Computed values

We ran HSE06 on a nearest-neighbor F_O–F_O pair in alpha-aluminum oxide (R-3c, No. 167) (charge -1, spin 1/2, about C1 symmetry, nucleus: O with 4 Al at 1.80 to 2.06 Å, 2.97 Å from the atom with the most spin) (remark: this charge is never the stable one; the sign means little, as η is near 1) and found that its ¹⁷O nuclear quadrupole coupling e²Qq/h is 2.34 MHz and its electric field gradient asymmetry parameter is 0.95.